At the r²SCAN ΔSCF on r²SCAN+rVV10 geometries level, a Cl atom (in Cl2Si; bonded to Si, and to Rh of the surface) of reacted SiHCl3 (split into Cl2Si (on Rh), H (on Rh) and Cl (on Rh)) on bare (111)-oriented rhodium surface (coverage 1.01 per nm²) (remark: its lab check passed, but had no case like this; other products may be lower) shows a core-level Cl 2p3/2 binding energy (from the Fermi level, calibrated to one measured line) of 198.80 eV.

At the PBEsol ΔSCF on r²SCAN+rVV10 geometries level, a Cl atom (bonded to Al, and to Ga of the surface; one of 2 alike) of intact adsorbed AlCl3 on bare GaN(10-10) surface (coverage 1.01 per nm²) (remark: its lab check passed, but had no case like this; at best metastable, as a reacted form is lower) shows a core-level Cl 2p3/2 binding energy (from the vacuum level of the adsorbate-free surface, calibrated to one measured line) of 204.05 eV.

According to r²SCAN ΔSCF on r²SCAN+rVV10 geometries, a Cl atom (bonded to Zn of the surface) of the adsorbed product of the step O-SnCl3* + H2O → O-SnCl2(OH)* + HCl (earlier: SnCl4 binds at O-H and loses Cl as HCl) on hydroxyl-terminated wurtzite ZnO(0001) with bridging OH at a surface density of 5.6 nm⁻² (coverage 0.92 per nm²) (remark: its lab check passed, but had no case like this; the slab has an unscreened polarization field; the slab's own field lowers the top's lines by roughly 0.2 eV against the substrate's; the product may have lower forms) has a core-level Cl 2p3/2 binding energy (from the vacuum level of the adsorbate-free surface, calibrated to one measured line) of 201.47 eV.

According to r²SCAN ΔSCF on r²SCAN+rVV10 geometries, a Cl atom (bonded to Si) of intact adsorbed SiH2Cl2 on ZrO2(-111) (monoclinic, clean surface) (coverage 0.75 per nm²) (remark: its lab check passed, but had no case like this; at best metastable, as a reacted form is lower) has a core-level Cl 2p3/2 binding energy (from the vacuum level of the adsorbate-free surface, calibrated to one measured line) of 203.35 eV.

At the HSE06 ΔSCF on r²SCAN+rVV10 geometries level, a Cl atom (bonded to Ge of the surface) of the adsorbed product of the step ZrCl4 → ZrCl3* + Cl* on clean Ge(100)-p(2×2) with buckled dimers (coverage 0.78 per nm²) (remark: its lab check passed, but had no case like this; the product may have lower forms) shows a core-level Cl 2p3/2 binding energy (from the vacuum level of the adsorbate-free surface, calibrated to one measured line) of 203.01 eV.

At the r²SCAN ΔSCF on r²SCAN+rVV10 geometries level, a Cl atom (bonded to Ti of the surface; one of 2 alike) of reacted GaCl3 (split into ClGa (on Ti) and 2 × Cl (on Ti)) on bare TiN(100) surface (coverage 0.86 per nm²) (remark: its lab check passed, but had no case like this; other products may be lower) shows a core-level Cl 2p3/2 binding energy (from the Fermi level, calibrated to one measured line) of 198.47 eV.

According to HSE06 ΔSCF on r²SCAN+rVV10 geometries, a Cl atom (in Cl2Zr; bonded to Zr; one of 2 alike) of the adsorbed product of the step O-H* + O-ZrCl3* → (O)2ZrCl2* + HCl (earlier: ZrCl4 binds at O-H and loses Cl as HCl) on hydroxylated α-Al2O3(0001) surface with 15.3 bridging OH groups per nm² (coverage 0.73 per nm²) (remark: its lab check passed, but had no case like this; the product may have lower forms) has a core-level Cl 2p3/2 binding energy (from the vacuum level of the adsorbate-free surface, calibrated to one measured line) of 202.60 eV.

At the HSE06 ΔSCF on r²SCAN+rVV10 geometries level, a Cl atom (bonded to B; accepting an H bond from N; one of 2 alike) of intact adsorbed BCl3 on aminated (001) surface of monoclinic HfO2 with 3.8 bridging NH2 and 3.8 bridging OH groups per nm² (coverage 0.95 per nm²) (remark: its lab check passed, but had no case like this; the surface is metastable, as it has a lower form) shows a core-level Cl 2p3/2 binding energy (from the vacuum level of the adsorbate-free surface, calibrated to one measured line) of 203.50 eV.

At the RPBE ΔSCF on r²SCAN+rVV10 geometries level, a Cl atom (bonded to 3 Ta of the surface) of reacted TaCl5 (split into Cl3Ta (on Ta) and 2 × Cl (on Ta)) on bare Ta(110) (coverage 0.81 per nm²) (remark: its lab check passed, but had no case like this; other products may be lower) shows a core-level Cl 2p3/2 binding energy (from the Fermi level, calibrated to one measured line) of 199.71 eV.

At the PBEsol ΔSCF on r²SCAN+rVV10 geometries level, a Cl atom (bonded to Ti of the surface) of reacted SiHCl3 (split into Cl2HSi (on O and Ti) and Cl (on Ti)) on clean (101) face of TiO2 in the anatase structure (coverage 0.86 per nm²) (remark: its lab check passed, but had no case like this; other products may be lower) shows a core-level Cl 2p3/2 binding energy (from the vacuum level of the adsorbate-free surface, calibrated to one measured line) of 203.25 eV.

According to r²SCAN ΔSCF on r²SCAN+rVV10 geometries, a Cl atom (in Cl2HSi; bonded to Si, and to Al of the surface) of reacted SiHCl3 (split into Cl2HSi (on Al) and Cl (on Al)) on bare (111)-oriented aluminum surface (coverage 0.91 per nm²) (remark: its lab check passed, but had no case like this; other products may be lower) has a core-level Cl 2p3/2 binding energy (from the Fermi level, calibrated to one measured line) of 199.43 eV.

According to HSE06 ΔSCF on r²SCAN+rVV10 geometries, a Cl atom (in Cl2H3N2Si; bonded to Si; one of 2 alike) of the adsorbed product of the step N-SiCl3* + N2H4 → N-SiCl2(NHNH2)* + HCl (earlier: SiCl4 binds at N-H and loses Cl as HCl) on β-Si3N4(0001) surface with 6.0 NH2 and 6.0 NH groups per nm² (coverage 0.67 per nm²) (remark: its lab check passed, but had no case like this; the product may have lower forms) has a core-level Cl 2p3/2 binding energy (from the vacuum level of the adsorbate-free surface, calibrated to one measured line) of 204.21 eV.

According to r²SCAN ΔSCF on r²SCAN+rVV10 geometries, a Cl atom (bonded to Zr; one of 2 alike) of intact adsorbed ZrCl4 on AlN(0001), with three F for every four top Al atoms (coverage 1.00 per nm²) (remark: its lab check passed, but had no case like this; the slab has an unscreened polarization field; the slab's own field lowers the top's lines by roughly 0.55 eV against the substrate's; a bond of the surface opens) has a core-level Cl 2p3/2 binding energy (from the vacuum level of the adsorbate-free surface, calibrated to one measured line) of 204.87 eV.

At the HSE06 ΔSCF on r²SCAN+rVV10 geometries level, a Cl atom (bonded to Hf, and to 2 La of the surface) of intact adsorbed HfCl4 on bare hexagonal La2O3(0001) surface (coverage 0.83 per nm²) (remark: its lab check passed, but had no case like this; a little less sure, as it converged slowly) shows a core-level Cl 2p3/2 binding energy (from the vacuum level of the adsorbate-free surface, calibrated to one measured line) of 203.42 eV.

According to RPBE ΔSCF on r²SCAN+rVV10 geometries, a Cl atom (bonded to 3 Mo of the surface; one of 4 alike) of reacted GeCl4 (split into Ge (on Mo) and 4 × Cl (on Mo)) on bare (110)-oriented molybdenum surface (coverage 0.89 per nm²) (remark: its lab check passed, but had no case like this; other products may be lower) has a core-level Cl 2p3/2 binding energy (from the Fermi level, calibrated to one measured line) of 199.33 eV.

At the PBEsol ΔSCF on r²SCAN+rVV10 geometries level, a Cl atom (bonded to W, and to Ir of the surface; Cl-W 2.58 Å, Cl-surface Ir 2.40 Å) of intact adsorbed WOCl4 on Ir(111) surface with a 1/4 ML (2×2) oxygen overlayer in fcc hollow sites (coverage 0.98 per nm²) (remark: its lab check passed, but had no case like this; partly dissociated, with a bond stretched by over 18%; at best metastable, as a reacted form is lower; a bond of the surface opens) shows a core-level Cl 2p3/2 binding energy (from the Fermi level, calibrated to one measured line) of 198.12 eV.

According to RPBE ΔSCF on r²SCAN+rVV10 geometries, a Cl atom (bonded to Ga, and to Ru of the surface) of intact adsorbed GaCl3 on Ru(0001), with a quarter layer of O in hcp hollows (2×2) (coverage 0.99 per nm²) (remark: its lab check passed, but had no case like this; at best metastable, as a reacted form is lower) has a core-level Cl 2p3/2 binding energy (from the Fermi level, calibrated to one measured line) of 198.81 eV.

At the r²SCAN ΔSCF on r²SCAN+rVV10 geometries level, a Cl atom (in Cl4Ta; bonded to Ta, and to Ga of the surface; Cl-Ta 2.40 Å, Cl-surface Ga 2.36 Å; one of 2 alike) of reacted TaCl5 (split into Cl4Ta (on Ga and O) and Cl (on Ga)) on bare (010)-oriented β-Ga2O3 surface (coverage 0.73 per nm²) (remark: its lab check passed, but had no case like this; the surface is metastable, as it has a lower form; other products may be lower) shows a core-level Cl 2p3/2 binding energy (from the vacuum level of the adsorbate-free surface, calibrated to one measured line) of 205.51 eV.

At the HSE06 ΔSCF on r²SCAN+rVV10 geometries level, a Cl atom (in Cl3Ti; bonded to Ti; accepting 2 H bonds from O) of the adsorbed product of the step O-H* + TiCl4 → O-TiCl3* + HCl on hydroxylated rutile SnO2(110) with 4.7 terminal and 4.7 bridging OH per nm² (coverage 0.78 per nm²) (remark: its lab check passed, but had no case like this; the product may have lower forms) shows a core-level Cl 2p3/2 binding energy (from the vacuum level of the adsorbate-free surface, calibrated to one measured line) of 203.80 eV.

At the HSE06 ΔSCF on r²SCAN+rVV10 geometries level, a Cl atom (in Cl3W; bonded to W, and to Si of the surface; one of 2 alike) of reacted WCl5 (split into Cl3W (on Si) and 2 × Cl (on Si)) on clean Si(100)-p(2×2) with buckled dimers (coverage 0.85 per nm²) (remark: its lab check passed, but had no case like this; other products may be lower) shows a core-level Cl 2p3/2 binding energy (from the vacuum level of the adsorbate-free surface, calibrated to one measured line) of 204.86 eV.

At the RPBE ΔSCF on r²SCAN+rVV10 geometries level, a Cl atom (bonded to W) of intact adsorbed WOCl4 on bare NiAl(110) surface (coverage 1.08 per nm²) (remark: its lab check passed, but had no case like this; partly dissociated, with a bond stretched by over 18%; a charge-transfer final state, so the main line may lie higher) shows a core-level Cl 2p3/2 binding energy (from the Fermi level, calibrated to one measured line) of 197.90 eV.

According to r²SCAN ΔSCF on HSE06 geometries, an added Cl atom (bonded to 2 Si at 2.13 to 2.19 Å with an angle of 102°; 1.9 Å into the amorphous SiO2 from the interface) at an N vacancy with added Cl (charge 0; 1.9 Å into the amorphous SiO2 from the interface) in a stack of SiO2 on Si3N4 (remark: atoms' shifts narrowly missed their lab check; one small model of the interface; atoms move off their sites) has a core-level Cl 2p3/2 binding energy (from the valence band maximum of amorphous Si3N4, calibrated to one measured line) of 200.65 eV.

According to r²SCAN ΔSCF on r²SCAN+rVV10 geometries, a Cl atom (in Cl3Hf; bonded to Hf, and to W of the surface) of the adsorbed product of the step HfCl4 → HfCl3* + Cl* on W(110), with half a layer of O in threefold hollows (2×1) (coverage 0.88 per nm²) (remark: its lab check passed, but had no case like this; the product may have lower forms) has a core-level Cl 2p3/2 binding energy (from the Fermi level, calibrated to one measured line) of 199.26 eV.

According to r²SCAN ΔSCF on r²SCAN+rVV10 geometries, a Cl atom (bonded to Si) of intact adsorbed SiCl3 on bare (111)-oriented copper surface (coverage 1.14 per nm²) (remark: its lab check passed, but had no case like this) has a core-level Cl 2p3/2 binding energy (from the Fermi level, calibrated to one measured line) of 199.08 eV.